DFT results

Nb_5/ZnO(10-10) (wurtzite, bare surface), lowest form found, unreacted with the surface; DFT-PBEsol (remark: the same calculation in r2SCAN+rVV10 missed its lab check; a larger cell may hold a lower, longer shape; rests on an intact structure that is metastable against reacting with the surface; the program warned about an electronic state); mean adsorption energy per atom relative to free atoms (positive = exothermic) 5.78 eV
Mg_6 on clean β-Si3N4(0001), lowest form found, unreacted with the surface; HSE06+D3(BJ)//r2SCAN+rVV10 (remark: the same calculation in r2SCAN+rVV10 missed its lab check; the program warned about an electronic state; the surface is metastable, as it has a lower form; the flat form isn't level); mean adsorption energy per atom relative to free atoms (positive = exothermic) 3.17 eV; fragmentation energy, N → 4 + 2 atoms, both fragments adsorbed -1.64 eV
monolayer MoTe2 with an adsorbed Nb_5 cluster, lowest form found, unreacted with the surface; DFT-PBEsol (remark: the same calculation in r2SCAN+rVV10 missed its lab check; the program warned about an electronic state); mean adsorption energy per atom relative to free atoms (positive = exothermic) 5.19 eV
a 2-atom Mn cluster on bare Si(100), with buckled dimers (p(2×2)), lowest form found, unreacted with the surface; DFT-PBEsol (remark: the same calculation in r2SCAN+rVV10 missed its lab check); mean adsorption energy per atom relative to free atoms (positive = exothermic) 3.44 eV
Sn_5 cluster on Ru(0001) fully covered with H occupying the fcc hollow sites, lowest form found, unreacted with the surface; RPBE (remark: the same calculation in r2SCAN+rVV10 missed its lab check); mean adsorption energy per atom relative to free atoms (positive = exothermic) 2.76 eV; fragmentation energy, N → 3 + 2 atoms, both fragments adsorbed -0.20 eV
Nb_4 on clean α-Al2O3(0001), lowest form found, unreacted with the surface; DFT-PBEsol (remark: the same calculation in r2SCAN+rVV10 missed its lab check; the program warned about an electronic state; the flat form isn't level); mean adsorption energy per atom relative to free atoms (positive = exothermic) 5.46 eV
cluster of 2 Mn atoms on the bare InP(110) surface, lowest form found, unreacted with the surface; rev-vdW-DF2 (remark: the same calculation in r2SCAN+rVV10 missed its lab check; an atom lies within the surface; a much lower form may have been missed; rests on an intact structure that is metastable against reacting with the surface; the heaped form may be barely stable, or a saddle); mean adsorption energy per atom relative to free atoms (positive = exothermic) 2.71 eV
5-atom Nb cluster on α-SiO2(101) (cristobalite) with a surface F density of 4.9 nm⁻², lowest form found, unreacted with the surface; DFT-PBEsol (remark: the same calculation in r2SCAN+rVV10 missed its lab check; rests on an intact structure that is metastable against reacting with the surface; the program warned about an electronic state); mean adsorption energy per atom relative to free atoms (positive = exothermic) 4.79 eV
Pt_3 cluster on Mo(110) with a 1/2 ML (2×1) O overlayer in threefold hollows, lowest form found, including any reaction with the surface; DFT-PBEsol (remark: the same calculation in r2SCAN+rVV10 missed its lab check; it reacts with the surface, and a lower structure may well be missing; the program warned about an electronic state); mean adsorption energy per atom relative to free atoms (positive = exothermic) 6.41 eV